Calculated properties

SrVF6 (space group Fm-3m), on the lattice of SrMoF6 by MS-B86bl => average DOS within approximately ±0.2 eV of the Fermi level 1.025 states/eV per atom, spin polarization near the Fermi level 100 %, maximum atom-resolved spin moment 1.029 μ_B
CeNiAs2 (space group P4/nmm, tetragonal) by DFT (PBEsol) => average DOS within approximately ±0.2 eV of the Fermi level 1.267 states/eV per atom, spin polarization near the Fermi level -4.83 %, maximum atom-resolved spin moment 0.054 μ_B
TiTa4Fe5 (space group P4/mmm), +2.4% biaxial strain in the (001) plane by mBEEF (remark: doubtful) => average DOS within approximately ±0.2 eV of the Fermi level 0.651 states/eV per atom, spin polarization near the Fermi level 55.21 %, maximum atom-resolved spin moment 1.522 μ_B
CuAg5 (space group Cmmm, orthorhombic), +3% biaxial strain in the (001) plane, other dimensions held by DFT (r2SCAN) (remark: doubtful: the k-mesh, or the interpolation on it, may be too coarse) => average DOS within approximately ±0.2 eV of the Fermi level 0.286 states/eV per atom
D022 VPt3 (space group I4/mmm, tetragonal), -1.5% biaxial strain in the (100) plane by DFT (r2SCAN) => average DOS within approximately ±0.2 eV of the Fermi level 0.777 states/eV per atom, mean Fermi velocity ⟨vF⟩ 3.838 10⁵ m/s, spin polarization near the Fermi level 44.74 %, maximum atom-resolved spin moment 1.250 μ_B, strain energy 7.673 meV per atom, mean biaxial stress (tension positive) -5.543 GPa; vs observed: unstrained VPt3 (phase not stated): ordered moment 1 μB (for V, 1.7 K, atomically ordered)
Mg3RuPd2InPb2 (space group Amm2, orthorhombic), on the lattice of Mg3RuPd2InGe2 by r²SCAN+rVV10+SOC (remark: doubtful) => average DOS within approximately ±0.2 eV of the Fermi level 0.363 states/eV per atom
Zr3O (space group R-3c), +1% biaxial strain in the (11-20) plane by DFT (PBEsol) => average DOS within approximately ±0.2 eV of the Fermi level 0.452 states/eV per atom, strain energy 2.252 meV per atom, mean biaxial stress (tension positive) 2.034 GPa
A15 Nb3Ir, +2.4% biaxial strain in the (111) plane by r²SCAN+rVV10 => average DOS within approximately ±0.2 eV of the Fermi level 0.598 states/eV per atom
In2CAt2 (space group P-3m1, trigonal) by rev-vdW-DF2 => average DOS within approximately ±0.2 eV of the Fermi level 0.387 states/eV per atom
Mo3Ru3Ga2 (space group R3m, rhombohedral) by optB88-vdW (remark: doubtful: the average over energy may be far from the value at the Fermi level itself, and can even change the other way) => average DOS within approximately ±0.2 eV of the Fermi level 0.476 states/eV per atom
Nb3Se (space group Pm-3n), on the lattice of Nb3Te by hybrid DFT (HSE06) => average DOS within approximately ±0.2 eV of the Fermi level 0.506 states/eV per atom
TiNi2Si6 (space group P-3m1, trigonal), -2% biaxial strain in the (0001) plane by rev-vdW-DF2 => average DOS within approximately ±0.2 eV of the Fermi level 0.384 states/eV per atom